With ωB97X-D3(BJ), we obtain for gaseous SbCl3(thf) (name: trichloro(tetrahydrofuran)antimony) a largest Cl-Sb-O angle of 174 degrees.